{"compound": "Au6MnZr", "space_group": "C2/m, #12", "method": "DFT (r2SCAN)", "smallest gold–gold separation d_min [Å]": 2.87, "NN Mn–Au separation [Å]": 2.87, "NN Zr–Au separation [Å]": 2.91}
{"compound": "SnTe2", "space_group": "I4/mmm", "method": "r2SCAN+rVV10", "ε_2 at 0.5 eV excluding the intraband (Drude) term": 82, "ε_2 at 0.75 eV excluding the intraband (Drude) term": 19, "ε_2 at 1 eV excluding the intraband (Drude) term": 6.9, "ε_2 at 1.25 eV excluding the intraband (Drude) term": 8.4, "ε_2 at 1.5 eV excluding the intraband (Drude) term": 11, "ε_2 at 2 eV excluding the intraband (Drude) term": 31}
{"compound": "C4H17N2O12P3Zn2", "space_group": "Pc, #7", "method": "r2SCAN+rVV10", "N 2p electron count per atom (filled states)": 3.7, "normalized first moment of the occupied N 2p projected density of states about the VBM [eV]": -6.92, "H 1s electron count per atom (filled states)": 0.6, "normalized first moment of the occupied H 1s projected density of states about the VBM [eV]": -5.71, "Zn 3d electron count per atom (filled states)": 9.9, "normalized first moment of the occupied Zn 3d projected density of states about the VBM [eV]": -3.78}
{"compound": "InIrCa4", "space_group": "P-1, #2", "method": "DFT (r2SCAN)", "total DOS at the Fermi energy calculated with SOC [per eV per atom]": 0.40}